DFT results

r²SCAN on r²SCAN+rVV10 geometries predicts that a Si atom (in C2H7NSi; bonded to H and N, and to 2 O of the surface) of the adsorbed product of the step O-H* + O-SiH(NMe2)2* → (O)2SiH(NMe2)* + HNMe2 (earlier: SiH(NMe2)3 binds at O-H and loses NMe2 as HNMe2) on amorphous SiO₂ with a surface OH density of 4.1 nm⁻² (coverage 0.69 per nm²) (remark: one small patch, and a learned potential made the glass; the surface is metastable, as it has a lower form; the product may have lower forms) has an atoms-in-molecules (AIM) charge on Si in the ground state of 3.06 e, a final-state partial charge on Si from Bader analysis, including the charge of the core hole of 2.96 e and a change in adsorbate Bader electron population from the ground state to the core-hole state (overestimates electron transfer) of 0.37.
r²SCAN on r²SCAN+rVV10 geometries predicts that a surface Si atom (bonded to 3 Si, and to O of the adsorbate; 0.3 Å below the adsorbate-free surface's top heavy atom) beside reacted MoOCl4 (split into Cl2MoO (on Si) and 2 × Cl (on Si)) on bare Si(100), with buckled dimers (p(2×2)) (coverage 0.85 per nm²) (remark: other products may be lower) has an atoms-in-molecules (AIM) charge on Si in the ground state of 0.58 e and a final-state partial charge on Si from Bader analysis, including the charge of the core hole of -0.16 e.